Calculated properties

crystal  case  theory  remark  result
BaTiO3 perovskite  (001) film at +2% biaxial strain, space group Amm2, pseudocubic axes a ≤ b, single domain at 0 K and fixed strain  PBEsol  the same calculation in r2SCAN+rVV10 missed its lab check; the cell is polar, so this may be a frozen ferroelectric's response  ⟨εs⟩ 65.8; out-of-plane static κ 137; a-axis static dielectric constant 30.1; static dielectric tensor component εbb 30.2; total (ionic + electronic) dielectric constant in the c direction 137
gas-phase DEA channel Nb(SiH3)F4 + e⁻ → NbF4⁻ + SiH3  -  r²SCAN-D4//ωB97X-D3(BJ)  not checked against measurements  thermochemical onset at 0 K 0.47 eV
Si(111), with one H on each top Si atom  band of the Si-H stretch of SiH bonded to three Si (the higher in wavenumber of 2 such; 3 modes per cell) at the reacting site after the step Si-H* + SiMe3(NMe2) → Si-SiMe3* + HNMe2, 1.2 nm² cell  rev-vdW-DF2  the product may have lower forms  mean harmonic wavenumber weighted by IR intensity 2103 1/cm
MoOI2/Mo5Si3(110) (Si-terminated)  -  r²SCAN+rVV10//rev-vdW-DF2  the same calculation in rev-vdW-DF2 missed its lab check  adsorption energy, with more negative values meaning stronger binding -4.96 eV; formation energy w.r.t. Mo(s) + HI(g) + H2O(g) + H2(g) -4.16 eV
amorphous In-Ga-Zn oxide (In:Ga:Zn = 5:1:3)  O atom (bonded to 2 In and 2 Zn; 3.36 Å from the defect) at an O vacancy (charge +2; the missing O was bonded to 2 In and 2 Zn; nearest metals Zn at 2.3 Å, In at 2.6 Å, Zn at 2.8 Å, In at 2.8 Å and Ga at 3.1 Å)  LAK on r²SCAN geometries  such values missed their lab check; a learned potential made the glass; includes a lasting rearrangement of the glass  ¹⁷O quadrupolar coupling constant C_Q 2.56 MHz
gaseous YO(OH)  name: hydroxooxoyttrium  binary-encounter-Bethe (BEB) theory on Hartree-Fock orbitals with an ωB97M-V threshold  not checked against measurements; Hartree-Fock's electronic state may differ from DFT's  total ionisation cross section σ_ion for 10 eV electrons 0.394 Å²; total ionisation cross section σ_ion for 12 eV electrons 1.13 Å²; total ionisation cross section σ_ion for 15 eV electrons 2.45 Å²; total ionisation cross section σ_ion for 20 eV electrons 4.27 Å²; total ionisation cross section σ_ion for 30 eV electrons 6.50 Å²; total ionisation cross section σ_ion for 50 eV electrons 8.46 Å²
isolated C⁰–Kr⁰ atom pair  lowest electronic state found, spin-unrestricted  scalar-relativistic PBE0  unlike r2SCAN's  net number of unpaired electrons at 0.5 Å 0.00
gaseous B2(OH)4  name: tetrahydroxydiboron  binary-encounter-Bethe (BEB) theory on Hartree-Fock orbitals with an ωB97M-V threshold  not checked against measurements  total ionisation cross section σ_ion for 100 eV electrons 9.77 Å²; total ionisation cross section σ_ion for 200 eV electrons 8.42 Å²; total ionisation cross section σ_ion for 500 eV electrons 5.28 Å²; total ionisation cross section σ_ion for 1000 eV electrons 3.29 Å²